{"formula": "post-reaction complex of the silylation ZrF4 + Si2H6 → Zr(SiH3)F3 + SiH3F in the gas phase", "case": "singlet state", "xc": "ωB97M-V//ωB97X-D3(BJ)", "remark": "not checked against measurements", "enthalpy minus the summed enthalpies of the isolated reactants, all at 298 K [kJ/mol]": 57.0}
{"formula": "reactant complex of the gas-phase abstraction Ir(EtCp)(cod) + CH3 → Ir(cyclo[C(CH2CH2)CHCHCHCH])(cod) + CH4", "case": "doublet; cod: 1,5-cyclooctadiene", "xc": "ωB97M-V//ωB97X-D3(BJ)", "remark": "not checked against measurements", "enthalpy minus the summed enthalpies of the isolated reactants, all at 298 K [kJ/mol]": -2.1}
{"formula": "entrance-channel complex of the gas-phase RhCl3 + SiH4 → Rh(SiH3)Cl2 + HCl silylation", "case": "singlet state", "xc": "PBE0-D3(BJ)//ωB97X-D3(BJ)", "remark": "not checked against measurements; a ground state's spin is unsure", "enthalpy minus the summed enthalpies of the isolated reactants, all at 298 K [kJ/mol]": -82.6}
{"formula": "post-reactive complex for Si(CH3)3(OCH3) + HOSiH2OSiH2OH → Si(CH3)3(OSiH2OSiH2OH) + CH3OH (gas phase)", "case": "singlet; path: proton relay through the neighboring OH; second reactant: a molecular model of a pair of neighbouring silanols; surface modeled: silica", "xc": "PW6B95-D3(BJ)//ωB97X-D3(BJ)", "remark": "not checked against measurements", "enthalpy minus the summed enthalpies of the isolated reactants, all at 298 K [kJ/mol]": -66.3}